DFT results

- Ti$_2$HfZrRh$_{12}$ (I4/mmm): DFT-PBEsol V/N 14.3 Å^3/atom
- MgFeSn (P4/nmm), all spins aligned parallel: DFT (r2SCAN) largest on-site spin moment 2.647 Bohr magnetons
- BaMgO$_2$ (P4/mmm): r²SCAN+rVV10 calculated VBM–CBM gap 0.71 eV
- WNi$_7$ (P$\bar{6}$m2), ε_[1$\bar{1}$00] = +3%, uniaxial: SOGGA11 average DOS within approximately ±0.2 eV of the Fermi level 1.277 states/eV per atom, strain energy E$_s$ 7.092 meV/atom, longitudinal stress in uniaxial tension (+) or compression (−) 6.028 GPa
- C$_4$Br$_4$S$_3$ (P$\bar{1}$), P = 2 GPa: r²SCAN+D3(BJ) V/N 20.3 Å^3/atom
- C$_{16}$H$_4$Cl$_4$N$_4$ (P$\bar{1}$), ε$_{biax}$ = +1% in the (001) plane: r²SCAN+D3(BJ) strain energy E$_s$ 0.133 meV/atom, avg. in-plane stress (+ = tension) 0.187 GPa
- ScAl$_6$GaP$_8$ (P3m1): hybrid DFT (HSE06) V/N 21.1 Å^3/atom
- Mg$_4$SSe$_2$Te (C222): DFT (r2SCAN) electron effective mass 0.24 m_e